Calculated properties

TaVO5 (Pnma), W substituting for V, 1 in 4 by r²SCAN => M_tot per cell 0.918 μ_B, maximum spin magnetic moment on a single atom 0.340 μ_B